Simulation summary

| formula | case | theory | remark | binding energy (positive if bound) relative to interstitial H 7.0 Å into the 4H-SiC (Fermi level at the VBM of 4H-SiC) [eV] | binding energy (positive if bound) relative to interstitial H 7.0 Å into the 4H-SiC (Fermi level at mid-gap of 4H-SiC) [eV] | binding energy (positive if bound) relative to interstitial H 7.0 Å into the 4H-SiC (Fermi level at the CBM of 4H-SiC) [eV] |
|---|---|---|---|---|---|---|
| C dangling bond with three Si neighbors and an added H atom near the polar 4H-SiC/SiO2 interface | 1.0 Å into the 4H-SiC from interface 2, the C face, (000-1), of 4H-SiC against SiO2 | r²SCAN | one site in one model; a lower structure may be missing; the same calculation in HSE06 missed its lab check | 3.07 | 4.37 | 2.02 |